First-principles data

r²SCAN+U gives Ba$_2$CmMoO$_6$ in P$\bar{1}$, No. 2 a hole mass (at 2° from [101]) of 1.4 m_e and a hole mass (along [011]) of 1.6 m_e.

r²SCAN+rVV10 gives ZrAgNaTe$_3$ in P2$_1$/m, No. 11 a hole mass (along b) of 0.20 m_e, a hole mass (at 16° from [101]) of 1.3 m_e and a hole mass (at 3° from [10−1]) of 4.2 m_e.

r2SCAN meta-GGA gives Sc$_3$BSe$_6$ in Cmc2$_1$, No. 36 a hole mass (along a) of 0.27 m_e, a hole mass (along c) of 0.98 m_e and a hole mass (along b) of 3.7 m_e.

r2SCAN meta-GGA predicts that stibiotantalite (TaSbO$_4$) has a hole mass (along c) of 2.1 m_e, a hole mass (along a) of 3.2 m_e and a hole mass (along b) of 4.3 m_e.

r²SCAN+rVV10 predicts that LiInSn2Cl6 in R3 has a hole mass (in the ab plane) of 0.84 m_e and a hole mass (along c) of 0.64 m_e.

r2SCAN meta-GGA gives PaCuNaSe$_3$ in Cmcm, No. 63 a hole mass (along a) of 33 m_e.

r²SCAN+rVV10 predicts that PtFr$_2$S$_2$ in Immm, No. 71 has a hole mass (along a) of 0.83 m_e, a hole mass (along b) of 0.98 m_e and a hole mass (along c) of 1.4 m_e.

r²SCAN+rVV10 gives C$_7$H$_{14}$N$_4$O$_5$S in P1, No. 1 a hole mass (at 5° from b) of 5.2 m_e and a hole mass (at 10° from the normal to the bc plane) of 49 m_e.

r²SCAN+rVV10 predicts that C$_{14}$H$_{17}$ClO$_3$S in P2$_1$, No. 4 has a hole mass (along a) of 4.5 m_e and a hole mass (along b) of 35 m_e.

r²SCAN+rVV10 predicts that AlSiS$_3$ in P$\bar{3}$1m, No. 162 has a hole mass (in the ab plane) of 2.2 m_e and a hole mass (along c) of 1.1 m_e.

r²SCAN+rVV10 predicts that CrAgO$_4$ in C2/m, No. 12 has a hole mass (at 18° from a) of 5.9 m_e, a hole mass (at 18° from the normal to the ab plane) of 6.5 m_e and a hole mass (along b) of 6.8 m_e.

r²SCAN+rVV10 gives MnYBaSe$_4$ in P$\bar{1}$, No. 2 a hole mass (along a) of 0.21 m_e, a hole mass (at 21° from [011]) of 6.2 m_e and a hole mass (at 8° from [01−1]) of 12 m_e.

r²SCAN+rVV10 predicts that RbSb$_2$Cl$_7$ in P$\bar{1}$, No. 2 has a hole mass (at 19° from [1−1−1]) of 2.7 m_e, a hole mass (at 21° from b) of 7.4 m_e and a hole mass (at 24° from a) of 12 m_e.

r2SCAN meta-GGA predicts that CdSrP$_2$O$_7$ in P2$_1$/c, No. 14 has a hole mass (along b) of 3.7 m_e and a hole mass (at 2° from a) of 7.3 m_e.

r2SCAN meta-GGA gives PuMg$_3$N$_4$ in P2/c, No. 13 a hole mass (at 13° from the normal to the ab plane) of 2.6 m_e, a hole mass (at 13° from a) of 5.6 m_e and a hole mass (along b) of 20 m_e.

r²SCAN+U predicts that WCoSrBaO$_6$ in R3m, No. 160 has a hole mass (in the ab plane) of 5.1 m_e and a hole mass (along c) of 8.0 m_e.

r²SCAN+rVV10 predicts that AlAgBrCl$_3$ in P1, No. 1 has a hole mass (at 5° from the normal to the ac plane) of 2.0 m_e, a hole mass (at 20° from the normal to the bc plane) of 2.6 m_e and a hole mass (at 3° from c) of 16 m_e.

r²SCAN+U predicts that SnMn$_2$TlO$_6$ in P1, No. 1 has a hole mass (at 13° from [111]) of 4.5 m_e, a hole mass (at 19° from the normal to the ac plane) of 5.5 m_e and a hole mass (at 10° from [10−1]) of 12 m_e.

r²SCAN+rVV10 gives Ag5AlCl8 in I-4m2 a hole mass (in the ab plane) of 2.6 m_e and a hole mass (along c) of 2.1 m_e.

r²SCAN+U gives MnS$_2$O$_8$ in R3, No. 146 a hole mass (in the ab plane) of 35 m_e and a hole mass (along c) of 22 m_e.

r²SCAN+rVV10 gives Sr$_6$Te$_5$ in C2/m, No. 12 a hole mass (along [101]) of 1.5 m_e, a hole mass (along [10−1]) of 7.3 m_e and a hole mass (along b) of 7.6 m_e.

r²SCAN+rVV10 gives Au$_4$KRbP$_2$ in I$\bar{4}$m2, No. 119 a hole mass (in the ab plane) of 0.22 m_e and a hole mass (along c) of 1.3 m_e.

r2SCAN meta-GGA gives LiCsCl$_2$F$_8$ in C2/m, No. 12 a hole mass (at 4° from a) of 5.8 m_e, a hole mass (along b) of 15 m_e and a hole mass (at 4° from the normal to the ab plane) of 25 m_e.

r²SCAN+rVV10 gives NpSeI in Pmmn, No. 59 a hole mass (along a) of 0.56 m_e and a hole mass (along b) of 6.3 m_e.